DFT results

the breakup of surface-bound (CH₃)₂NNH₂ into adsorbed N(CH₃)₂ and NH₂ fragments on the (0001) face of ruthenium already carrying 2.9 CH₂CHCH₂ per square nanometer (surface cell area 1.02 nm²) was studied in harmonic transition-state theory on RPBE//rev-vdW-DF2 (remark: may be too fast, as any rise to the separated fragments isn't counted; the reactant is unbound in this method, so this means little), where its log10(k1/s⁻¹), forward step, T = 200 °C equals 7.8, its log10(k1/s⁻¹), forward step, T = 300 °C equals 8.7 and its log10(k1/s⁻¹), forward step, T = 400 °C equals 9.4.
Within ωB97M-V//ωB97X-D3(BJ), gaseous SbCl(NEtMe) (name: chloro(ethylmethylamido)antimony) (remark: not checked against measurements) is found to have an adiabatic ionisation potential (AIP) of 6.76 eV.
The etch step (*O)3Si(CH3) + Cl(g) → (*O)3Si(CH2•) + HCl(g) (Cl• taking H) on (101)-oriented α-cristobalite SiO₂ with 4.9 single surface silanol groups per square nanometer (1.63 nm² surface cell) was studied in r2SCAN+rVV10 (remark: this method missed its lab check on barriers; semilocal DFT tends to lower or remove radicals' barriers), where its Ea (from the adsorbed state) equals 0.04 eV and its overall Ea (max. rise from any state to a later one, incl. desorption) equals 0.35 eV.
Within PBEsol ΔSCF on r2SCAN geometries, the Zn-Hf pair (Zn_{Al}–Hf_{Al}) in w-aluminum nitride (charge 0, atom: N with 2 Al at 1.86 Å, 1 Hf at 2.00 Å and 1 Zn at 2.06 Å, 2.0 Å from the defect) (remark: such values missed their lab check) is found to have a N 1s core-level shift (CLS) referenced to the ideal bulk crystal of -0.17 eV.
polar orthorhombic (Pca21) ZrO2 with La on 3.12% of the cation sites, Sc on 3.12% of the cation sites and compensating vacancies on 1.56% of the O sites (stress-free, one quasi-random Zr30LaScO63 cell, single domain, axis 1 the long one and 3 along the polarization as counted from fluorite) was studied in LDA (remark: not checked against measurements), where its elastic constant C44 equals 83 GPa, its elastic constant C55 equals 85 GPa and its elastic constant C66 equals 116 GPa.
interstitial O in the subsurface of Al/Ru-terminated RuAl(110) (areal oxygen concentration 1.3 nm⁻², lowest-energy configuration with the atom in the first 2.15 Å below the surface) was studied in RPBE on rescaled rev-vdW-DF2 geometries (remark: the same calculation in rev-vdW-DF2 missed its lab check on pure metals), where its energy of absorption of oxygen with respect to gaseous H₂O minus H₂ (negative when exothermic) equals 1.93 eV and its energy relative to the O adatom equals 2.33 eV.
Within ωB97M-V//r2SCAN+rVV10, the reaction Sc(NH2)2* + F* → Sc vacancy + ScF(NH2)2(g) at a top Sc atom (originally bonded to 5 F) on ScF₃(100) (5-fold-coordinated site) (1.62 nm² surface cell) (remark: not checked against measurements; includes a rearrangement of the surface; the vacancy's form may be peculiar to r2SCAN+rVV10) is found to have an etch product desorption energy of 5.92 eV.
Within PBEsol ΔSCF on r2SCAN+rVV10 geometries, a Pt atom (in C8H13Pt; bonded to 7 C, and to Al of the surface) of the adsorbed product of the step Pt(MeCp)Me3 → Pt(MeCp)Me2* + Me* on bare Al(111) (coverage 0.91 per nm²) (remark: its lab check passed, but had no case like this; its calibration, in a metal, may not carry over; the product may have lower forms; less sure for a transition metal in a compound) is found to have a Pt 4f7/2 core-level binding energy relative to EF (calibrated against one experimental peak) of 72.60 eV.
the reaction Ti(CH3)2Cp2* → Ti(cyclo[CCHCHCHCH])(CH3)2(Cp)* + H* on N/Ti-terminated TiN(100) was studied in optB88-vdW//rev-vdW-DF2 (remark: the same calculation in rev-vdW-DF2 missed its lab check), where its ETS − EIS, with the adsorbed reactant as initial state equals 1.16 eV and its apparent activation energy relative to the gas-phase reactant equals 0.11 eV.
Within r²SCAN, a B atom occupying a Ga lattice site (B_{Ga}) in corundum-type gallium oxide (defect charge +4, B relaxes away from the ideal site) is found to have a minimum boron–oxygen separation within the combined coordination environment of B and its starting site of 1.39 angstrom, a boron–oxygen separation (2nd closest O atom neighbouring B or its initial position) of 1.45 angstrom, a distance r(B–O) to the 3rd nearest of the O atoms adjacent to B or to its site before relaxation of 1.46 angstrom, an interatomic distance between B and the 4th nearest of the oxygen atoms neighboring it or its starting position of 1.66 angstrom, a minimum boron–gallium separation within the combined coordination environment of B and its starting site of 2.42 angstrom and an interatomic distance between B and the 5th nearest of the oxygen atoms neighboring it or its starting position of 2.47 angstrom.
A Sr atom occupying a Ga lattice site (Sr_{Ga}) in GaAlSb₂ (gallium aluminum antimonide) (P4̄m2) (ordered alloy, chemical potentials referenced to the elemental phases) was studied in rev-vdW-DF2 with HSE06 band edges (remark: not converged with the cell's size; not checked against measurements), where its formation energy with the Fermi level at midgap equals 0.43 eV and its ground-state defect charge for EF − EV = Eg/2 equals -1 e.
Within PBEsol on HSE06 geometries, the Cu-C pair (Cuᵢ–C_{O}) in alpha-alumina (R3̄c) (charge 0, spin 1/2, about C1 symmetry, nucleus: Cu with 1 C at 1.91 Å, 5 O at 2.04 to 2.10 Å and 2 Al at 2.21 to 2.23 Å, part of the defect and with the most spin) (remark: not checked against measurements) is found to have an e²Qq/h for ⁶³Cu of -30.5 MHz.
Within r²SCAN, a-InGaZnO (In:Ga:Zn = 1:3:2) with one O atom replaced by Cl (charge +1, as a chloride ion, with Cl bonded to Ga at 2.24 Å, Zn at 2.56 Å, Zn at 2.76 Å) (remark: a learned potential made the glass) is found to have a highest defect-mode frequency in the harmonic, fixed-host approximation of 316 cm-1 and an atoms-in-molecules (AIM) charge on that chlorine atom of -0.65 e.
An added F atom (bonded to 1 Zr at 2.15 Å and 3 Ti at 2.18 to 2.22 Å; 1.1 Å outside the electrode's outer plane that the polarization points towards) at F on O's site (1.1 Å outside the electrode's outer plane that the polarization points towards) in a stack of TiN(111)/o-Hf₀.₅Zr₀.₅O₂/TiN(111) capacitor was studied in r2SCAN ΔSCF (remark: atoms' shifts narrowly missed their lab check; one small model of the interface; includes a wider rearrangement of the stack; atoms move off their sites; the stack's own moments are left out; the oxide's binding energies are probably too high), where its Fermi-level-referenced F 1s binding energy (calibrated with one measured line) equals 687.03 eV.
Within r²SCAN, an In atom (bonded to 5 O; 2.58 Å from the defect) at an O vacancy (charge +2; the missing O was bonded to 2 In and 1 Zn; nearest metals In at 2.4 Å, Zn at 2.5 Å, In at 2.6 Å, In at 3.3 Å and In at 3.6 Å) in amorphous In-Ga-Zn oxide (In:Ga:Zn = 10:1:1) (remark: such values missed their lab check, which had only other elements; a learned potential made the glass; the structure isn't a minimum in HSE06; includes a lasting rearrangement of the glass) is found to have a ¹¹⁵In NQCC (C_Q) of 228 MHz and a η (EFG) of 0.49.
the surface step Al(CH₃)₃(ads) → Al(CH₃)₂(ads) + CH₃(ads) on Al/Sc-terminated Al₃Sc(111) with a preadsorbed acac coverage of 2.5 nm⁻² (2.03 nm² cell, acac: acetylacetonate) was studied in RPBE//rev-vdW-DF2 (remark: this method puts whole depositions too far uphill; the layer rearranges into a higher form than its reference, and a lower one may exist), where its ΔE_rxn (species adsorbed separately) equals -0.76 eV.